formula, case, functional, remark, "change in the electrostatic potential jump, upper minus lower vacuum [mV]", magnitude of ΔP_2D/2 on switching (out-of-plane dipole per unit area) [pC/m]
a parallel bilayer of GaSe-type AlS on PtS2 sliding from AbC AbbA to AbC BccB stacking, "sites lettered from the bottom, anions in capitals, strained to a common lattice", HSE06-D3(BJ) on r2SCAN+rVV10 geometries, not checked against measurements, -95.4, 0.422
a bilayer of GaSe-type In2SSe (S-In-In-Se from the bottom) sliding from AbbA BccB to AbbA CaaC stacking, "sites lettered from the bottom, anions in capitals", HSE06-D3(BJ) on r2SCAN+rVV10 geometries, not checked against measurements, -26.1, 0.115